Simulation summary

[DFT-HSE06] (010) La6CO5 surface (No. 12), 5.5 Å slab: N(E) within ~0.2 eV of EF = 0.732 states/eV per atom
[DFT-PBEsol] La4AgZn2Al (R-3m), (10-10) surface, 7.6 Å film: N(E) within ~0.2 eV of EF = 1.192 states/eV per atom
[DFT-HSE06] (110) SrSn4 surface (No. 63), 18.3 Å slab (remark: doubtful): N(E) within ~0.2 eV of EF = 0.420 states/eV per atom
[DFT-HSE06] HgSb2 (I41/amd), (110) surface, 10.3 Å film (remark: doubtful): N(E) within ~0.2 eV of EF = 0.308 states/eV per atom
[v2-sregTM] ScZrPSe (R3m), (11-20) surface, 3.7 Å film: N(E) within ~0.2 eV of EF = 0.894 states/eV per atom
[DFT-r2SCAN] (110) RhPt5 surface (No. 123), 5.8 Å slab: N(E) within ~0.2 eV of EF = 1.662 states/eV per atom
[DFT-PBEsol] (11-20) MnPtAl surface (No. 194), 4.3 Å slab: N(E) within ~0.2 eV of EF = 0.917 states/eV per atom, electron spin polarization in an energy window around EF = -45.44 %, largest atomic spin magnetic moment = 3.563 μ_B
[optB88-vdW] GeSSe (No. 25), free-standing 2D crystal, 2-layer stack: N(E) within ~0.2 eV of EF = 0.105 states/eV per atom
[DFT-HSE06] (010) Au2Ag12In5 surface (No. 12), 7.7 Å slab: N(E) within ~0.2 eV of EF = 0.303 states/eV per atom
[DFT-r2SCAN] (11-20) Y4PdCu2Zn surface (No. 166), 7.3 Å slab: N(E) within ~0.2 eV of EF = 0.835 states/eV per atom
[DFT-HSE06] tungsten digermanide (WGe2) (No. 139), (101)-oriented surface, 9.2 Å slab: N(E) within ~0.2 eV of EF = 0.307 states/eV per atom
[BLYP] (001) Sr2Au surface (No. 58), 6.7 Å slab: N(E) within ~0.2 eV of EF = 0.726 states/eV per atom
[MS-B86bl] ZrPtSi2 (No. 63): N(E) within ~0.2 eV of EF = 0.184 states/eV per atom
[HSE12s] AgIn, (100) film, about 13 Å thick (on the ordered crystal's own axes), with Sn for the outermost In: N(E) within ~0.2 eV of EF = 0.369 states/eV per atom
[AM05] Hf2CBi (No. 194): N(E) within ~0.2 eV of EF = 0.432 states/eV per atom
[DFT-r2SCAN] (10-10) Pd3Ni3Ge2Si surface (No. 189), 10.7 Å slab: N(E) within ~0.2 eV of EF = 0.404 states/eV per atom
[BEEF-vdW] alpha′-Ag3In (Pm-3m), (111) surface, 7.2 Å film (remark: doubtful: the k-mesh, or the interpolation on it, may be too coarse): N(E) within ~0.2 eV of EF = 0.579 states/eV per atom
[DFT-r2SCAN] (001) HfCrP surface (No. 62), 7.5 Å slab (remark: doubtful): N(E) within ~0.2 eV of EF = 0.536 states/eV per atom, electron spin polarization in an energy window around EF = 24.03 %, largest atomic spin magnetic moment = 2.406 μ_B
[BEEF-vdW] (110) HfPd5In4 surface (No. 123), 4.7 Å slab: N(E) within ~0.2 eV of EF = 0.525 states/eV per atom
[DFT-r2SCAN] (10-10) Mg3Y2Cu surface (No. 194), 10.2 Å slab: N(E) within ~0.2 eV of EF = 0.838 states/eV per atom
[r2SCAN+D3(BJ)-ATM] (110) Ti4CuGa5 surface (No. 83), 13.1 Å slab: N(E) within ~0.2 eV of EF = 0.674 states/eV per atom
[DFT-r2SCAN] (10-10) La3RuIn surface (No. 194), 6.5 Å slab: N(E) within ~0.2 eV of EF = 0.990 states/eV per atom
[DFT-HSE06] SrLa4Te5 (I4/mmm), (100) surface, 4.5 Å film: N(E) within ~0.2 eV of EF = 0.817 states/eV per atom
[r2SCAN+SOC] (001) Nb2Pt3 surface (No. 71), 14.2 Å slab: N(E) within ~0.2 eV of EF = 1.032 states/eV per atom
[DFT-r2SCAN] (111) Mg2Sc6O surface (No. 225), 10.4 Å slab: N(E) within ~0.2 eV of EF = 0.987 states/eV per atom
[HISS] AgAu3Sn (C2/c), (110) surface, 9.1 Å film: N(E) within ~0.2 eV of EF = 0.226 states/eV per atom
[r2SCAN+rVV10] Y4InSe3 (No. 139): N(E) within ~0.2 eV of EF = 0.263 states/eV per atom
[DFT-PBEsol] (11-20) RuNi2Cu surface (No. 160), 6.4 Å slab: N(E) within ~0.2 eV of EF = 1.399 states/eV per atom, electron spin polarization in an energy window around EF = -28.63 %, largest atomic spin magnetic moment = 0.555 μ_B
[HSE12s] BaPd2Sb2 (No. 129): N(E) within ~0.2 eV of EF = 0.435 states/eV per atom
[HSE06+D3(BJ)] VTe4 (No. 125): N(E) within ~0.2 eV of EF = 0.119 states/eV per atom, electron spin polarization in an energy window around EF = 25.71 %, largest atomic spin magnetic moment = 2.001 μ_B
[DFT-HSE06] NbRu3Co2Al4 (P4mm): N(E) within ~0.2 eV of EF = 0.302 states/eV per atom
[HSEsol] Pd2Au2AgCu2 (C2/m), (001) surface, 5.9 Å film (remark: doubtful): N(E) within ~0.2 eV of EF = 0.212 states/eV per atom